* A-type La<sub>2</sub>O<sub>3</sub>, oxygen divacancy, charge +1, spin 1/2, on the O site with 6 La at a mean 2.73 Å and the O site with 4 La at a mean 2.39 Å, about Cs symmetry, nucleus: La with 6 O at 2.35 to 2.62 Å, 4.02 Å from the atom with the most spin: HSE06 (remark: hardly checked against measurements for such a metal; the orbital term is left out, and may be large; the isotropic part lacks core polarization) smallest-magnitude principal value of the HFC tensor A(¹³⁹La) 145 MHz, intermediate-magnitude principal value of the ¹³⁹La hyperfine tensor 145 MHz, ¹³⁹La A-tensor principal component (largest in magnitude) 168 MHz